First-principles data

| Compound | Case | Functional | Result |
|---|---|---|---|
| H-covered InN(0001) | reaction Ga(CH3)3(g) + H* → Ga(CH3)2* + CH4(g) (exchange with a surface group; the molecule's C atom bonds to the surface group's H atom, and the rest of the molecule stays on the surface) at a surface In atom, H on three top atoms in four, 1.30 nm² cell | r²SCAN+rVV10 | Bader charge of the reacting In atom at the transition state 1.15 e; Bader charge of the reacting H atom at the transition state -0.15 e; Bader charge of the reacting Ga atom at the transition state 1.17 e; Bader charge of the reacting C atom at the transition state -0.33 e |
| otherwise bare GaN(10-10) | reaction NH3(g) + CH3* → NH2* + CH4(g) (exchange with a surface group; the molecule's H atom bonds to the surface group's C atom, and the rest of the molecule stays on the surface) at a surface In atom next to N, H bonded to a neighbouring N, A = 1.32 nm² per cell | r²SCAN+rVV10 | Bader charge of the reacting In atom at the transition state 1.63 e; Bader charge of the reacting C atom at the transition state -0.38 e; Bader charge of the reacting N atom at the transition state -1.27 e; Bader charge of the reacting H atom at the transition state 0.32 e |
| otherwise bare InAs(110) | reaction Cl* + H* → HCl(g) (recombinative desorption) at two top atoms that face each other across a trough (In-Cl and As-H), slab model with a 1.57 nm² lateral cell | r²SCAN+rVV10 | Bader charge of the reacting In atom at the transition state 0.87 e; Bader charge of the reacting As atom at the transition state -0.73 e; Bader charge of the reacting H atom at the transition state 0.28 e; Bader charge of the reacting Cl atom at the transition state -0.50 e |